NiCo6Al (space group P4/mmm) / DFT-r2SCAN / mean density of states in a window of roughly ±0.2 eV centred on EF 0.799 states/eV per atom / DOS spin polarization near EF -68.88 % / largest single-site spin moment (m_max) 2.027 Bohr magnetons / orbital moment m_orb of the most strongly magnetic element 0.073 Bohr magnetons
Ta2Mn3Al (space group P4/mmm), -3.6% biaxial strain in the (110) plane, other dimensions held / DFT-PBEsol / mean density of states in a window of roughly ±0.2 eV centred on EF 0.875 states/eV per atom / DOS spin polarization near EF -62.27 % / largest single-site spin moment (m_max) 0.750 Bohr magnetons / energy relative to the unstrained structure 62.95 meV atom⁻¹ / mean biaxial stress (tension positive) -22.46 GPa
trigonal Ni₃CuIn₂ (space group P3m1), at the lattice parameters of Au₃CuIn₂ / HISS (remark: doubtful: a control may not isolate what it is meant to, or may not be quite as described) / mean density of states in a window of roughly ±0.2 eV centred on EF 0.298 states/eV per atom / DOS spin polarization near EF -4.76 % / largest single-site spin moment (m_max) 0.880 Bohr magnetons
CoPdSi2 (space group P21) / WC / mean density of states in a window of roughly ±0.2 eV centred on EF 0.431 states/eV per atom
Co4V2Si3Ge (space group Amm2) / DFT-PBEsol (remark: doubtful) / mean density of states in a window of roughly ±0.2 eV centred on EF 0.720 states/eV per atom / largest single-site spin moment (m_max) 0.876 Bohr magnetons
tetragonal TiTaNiGa₅ (space group P4/mmm), at the lattice parameters of TiTaNiAl₅ / WC / mean density of states in a window of roughly ±0.2 eV centred on EF 0.753 states/eV per atom / DOS spin polarization near EF -1.59 % / largest single-site spin moment (m_max) 0.355 Bohr magnetons
Cu2ZnGaTe4 (space group I-4), +1% uniaxial strain along [100] / r2SCAN+SOC / mean density of states in a window of roughly ±0.2 eV centred on EF 0.439 states/eV per atom
LaRu2Zn2C (space group P4/mmm) / HSE12 / mean density of states in a window of roughly ±0.2 eV centred on EF 0.338 states/eV per atom / arithmetic mean of the Voigt and Reuss shear moduli 96.79 GPa / Hill Young's modulus EH 240.9 GPa / C11 355.5 GPa / C12 106.7 GPa / C13 74.01 GPa
V2Pt3 (space group Immm), -1.5% biaxial strain in the (100) plane / DFT-r2SCAN / mean density of states in a window of roughly ±0.2 eV centred on EF 0.805 states/eV per atom / energy relative to the unstrained structure 11.64 meV atom⁻¹ / mean biaxial stress (tension positive) -8.704 GPa
Sr3PtAl2InSb2 (space group Amm2) / DFT-r2SCAN / mean density of states in a window of roughly ±0.2 eV centred on EF 0.297 states/eV per atom
orthorhombic Ta₂TiGe (space group Cmcm) / DFT-PBEsol / mean density of states in a window of roughly ±0.2 eV centred on EF 0.722 states/eV per atom / arithmetic mean of the Voigt and Reuss shear moduli 57.39 GPa / Hill Young's modulus EH 155.8 GPa / ν_VRH 0.357 / polycrystalline longitudinal sound velocity 4.581 km/s / polycrystalline transverse sound velocity 2.159 km/s
monoclinic Cu₂Ni₃Sn₂ (space group C2/m), +1.5% (001) biaxial strain, out-of-plane dimension fixed / DFT-PBEsol / mean density of states in a window of roughly ±0.2 eV centred on EF 0.620 states/eV per atom / energy relative to the unstrained structure 4.758 meV atom⁻¹ / mean biaxial stress (tension positive) 3.449 GPa
tetragonal MnFeAu₄Ga₂ (space group P4/mmm) / DFT-PBEsol / mean density of states in a window of roughly ±0.2 eV centred on EF 0.605 states/eV per atom / DOS spin polarization near EF -52.49 % / largest single-site spin moment (m_max) 3.736 Bohr magnetons / MAE (positive for easy axis) -0.129 meV atom⁻¹ / K_MCA (> 0 for an easy axis) -1.331 MJ/m³ / orbital moment m_orb of the most strongly magnetic element -0.006 Bohr magnetons
monoclinic TaTiPtSe₆ (space group Cm) / TM / mean density of states in a window of roughly ±0.2 eV centred on EF 0.524 states/eV per atom
HfNbPtS6 (space group P3m1) / DFT-r2SCAN / mean density of states in a window of roughly ±0.2 eV centred on EF 0.264 states/eV per atom
tetragonal Sc₅Pt₄Li (space group P4/mmm), -2.4% equibiaxial strain in (001) / DFT-r2SCAN / mean density of states in a window of roughly ±0.2 eV centred on EF 0.720 states/eV per atom / mean biaxial stress (tension positive) -2.647 GPa